First-principles data

## heavily silicon-doped GaSb (F-43m, 1.1×10²¹ dopant atoms/cm³ on 6.25% of the gallium sites), periodically repeated neutral impurity, at the pure host's r2SCAN+rVV10 lattice constants, SOC not included
HSE06 on r2SCAN geometries results
remark: not checked against measurements
energy of the L valley above the CBM (undoped): 0.178 eV
doping shift ΔEL − ΔEc of the CB valley at L relative to the band edge: 0.065 eV
energy separation of the Δ valley at 0.81 ΓX from the conduction band edge in the undoped material: 0.527 eV
doping-induced change in the Δ-valley energy (k = 0.81 ΓX) relative to the conduction band edge: 0.071 eV

## heavily oxygen-doped SiGe (F-43m, 1.5×10²¹ dopant atoms/cm³ on 6.25% of the germanium sites), ordered alloy, periodic array of neutral dopants, at the undoped r2SCAN lattice, site symmetry mm2, no spin-orbit coupling
TASK on r2SCAN geometries results
remark: not checked against measurements; the host is distorted throughout the cell; its carriers are neither clearly free nor bound
energy of the L valley above the CBM (undoped): 0.541 eV

## F-43m GaAs host with aluminum incorporated at 1.56% of the gallium lattice positions (3.4×10²⁰ cm⁻³), without spin-orbit coupling, periodic arrangement of neutral dopant atoms, undoped bulk r2SCAN cell dimensions
LAK on r2SCAN geometries results
remark: not checked against measurements
energy of the L valley above the CBM (undoped): 0.271 eV
doping shift ΔEL − ΔEc of the CB valley at L relative to the band edge: -0.007 eV

## F-43m GaAs host with calcium incorporated at 1.56% of the gallium lattice positions (3.4×10²⁰ cm⁻³), without spin-orbit coupling, periodic arrangement of neutral dopant atoms, undoped bulk r2SCAN cell dimensions
LAK on r2SCAN geometries results
remark: not checked against measurements
energy of the L valley above the CBM (undoped): 0.271 eV
doping shift ΔEL − ΔEc of the CB valley at L relative to the band edge: 0.006 eV

## F-43m SiGe host with vanadium incorporated at 1.56% of the germanium lattice positions (3.7×10²⁰ cm⁻³), ordered alloy, periodically repeated neutral dopants, lattice constants fixed at the undoped r2SCAN values, no SOC
LAK on r2SCAN geometries results
remark: not checked against measurements
energy of the L valley above the CBM (undoped): 0.451 eV
doping shift ΔEL − ΔEc of the CB valley at L relative to the band edge: -0.012 eV

## heavily yttrium-doped GaAs (F-43m, 1.4×10²¹ dopant atoms/cm³ on 6.25% of the gallium sites), without spin-orbit coupling, periodic arrangement of neutral dopant atoms, undoped bulk r2SCAN cell dimensions
DFT-r2SCAN results
remark: not checked against measurements
energy of the L valley above the CBM (undoped): 0.411 eV
doping shift ΔEL − ΔEc of the CB valley at L relative to the band edge: -0.069 eV

## heavily zinc-doped GaP (F-43m, 1.5×10²¹ dopant atoms/cm³ on 6.25% of the gallium sites), without spin-orbit coupling, periodic arrangement of neutral dopant atoms, undoped bulk r2SCAN cell dimensions
TASK on r2SCAN geometries results
remark: not checked against measurements
energy of the L valley above the CBM (undoped): 0.239 eV
doping shift ΔEL − ΔEc of the CB valley at L relative to the band edge: -0.036 eV
energy of the Γ valley above the CBM (undoped): 0.808 eV
conduction valley shift (EΓ − Ec)_doped − (EΓ − Ec)_undoped: -0.029 eV

## heavily selenium-doped SiGe (F-43m, 1.5×10²¹ dopant atoms/cm³ on 6.25% of the germanium sites), ordered alloy, periodically repeated neutral dopants, lattice constants fixed at the undoped r2SCAN values, no SOC
DFT-r2SCAN results
remark: not checked against measurements; its carriers are neither clearly free nor bound
energy of the L valley above the CBM (undoped): 0.421 eV

## SiGe (F-43m) with Cd on 3.12% of the Si sites (7.3×10²⁰ cm⁻³), ordered alloy, periodic array of neutral dopants, at the undoped r2SCAN lattice, no spin-orbit coupling
TASK on r2SCAN geometries results
remark: not checked against measurements; its carriers are neither clearly free nor bound
energy of the L valley above the CBM (undoped): 0.541 eV
doping shift ΔEL − ΔEc of the CB valley at L relative to the band edge: 0.017 eV

## F-43m ZnTe host with copper incorporated at 3.12% of the zinc lattice positions (5.6×10²⁰ cm⁻³), periodically repeated neutral impurity, at the pure host's r2SCAN+rVV10 lattice constants, SOC not included
TASK on r2SCAN geometries results
remark: not checked against measurements
energy of the L valley above the CBM (undoped): 0.259 eV
doping shift ΔEL − ΔEc of the CB valley at L relative to the band edge: 0.002 eV

## SiGe (F-43m) with Be on 1.56% of the Ge sites (3.7×10²⁰ cm⁻³), ordered alloy, periodic array of neutral dopants, at the undoped r2SCAN lattice, no spin-orbit coupling
DFT-r2SCAN results
remark: not checked against measurements
energy of the L valley above the CBM (undoped): 0.421 eV
doping shift ΔEL − ΔEc of the CB valley at L relative to the band edge: -0.003 eV

## F-43m AlSb host with cadmium incorporated at 1.56% of the aluminum lattice positions (2.7×10²⁰ cm⁻³), periodically repeated neutral impurity, at the pure host's r2SCAN+rVV10 lattice constants, SOC not included
TASK on r2SCAN geometries results
remark: not checked against measurements
energy of the L valley above the CBM (undoped): 0.373 eV
doping shift ΔEL − ΔEc of the CB valley at L relative to the band edge: -0.006 eV
energy of the Γ valley above the CBM (undoped): 0.956 eV
conduction valley shift (EΓ − Ec)_doped − (EΓ − Ec)_undoped: -0.001 eV

## F-43m AlSb host with selenium incorporated at 3.12% of the antimony lattice positions (5.4×10²⁰ cm⁻³), periodically repeated neutral impurity, at the pure host's r2SCAN+rVV10 lattice constants, SOC not included
DFT-r2SCAN results
remark: not checked against measurements; its carriers are neither clearly free nor bound
energy of the L valley above the CBM (undoped): 0.229 eV
energy of the Γ valley above the CBM (undoped): 0.626 eV

## SiGe (F-43m) with Mg on 3.12% of the Ge sites (7.3×10²⁰ cm⁻³), ordered alloy, periodic array of neutral dopants, at the undoped r2SCAN lattice, no spin-orbit coupling
LAK on r2SCAN geometries results
remark: not checked against measurements; its carriers are neither clearly free nor bound
energy of the L valley above the CBM (undoped): 0.451 eV
doping shift ΔEL − ΔEc of the CB valley at L relative to the band edge: 0.019 eV

## heavily germanium-doped GaP (F-43m, 1.5×10²¹ dopant atoms/cm³ on 6.25% of the gallium sites), without spin-orbit coupling, periodic arrangement of neutral dopant atoms, undoped bulk r2SCAN cell dimensions
LAK on r2SCAN geometries results
remark: not checked against measurements; its carriers are neither clearly free nor bound
energy of the L valley above the CBM (undoped): 0.234 eV
energy of the Γ valley above the CBM (undoped): 0.657 eV

## F-43m GaP host with selenium incorporated at 1.56% of the phosphorus lattice positions (3.9×10²⁰ cm⁻³), without spin-orbit coupling, periodic arrangement of neutral dopant atoms, undoped bulk r2SCAN cell dimensions
LAK on r2SCAN geometries results
remark: not checked against measurements
energy of the L valley above the CBM (undoped): 0.229 eV
doping shift ΔEL − ΔEc of the CB valley at L relative to the band edge: 0.010 eV
energy of the Γ valley above the CBM (undoped): 0.660 eV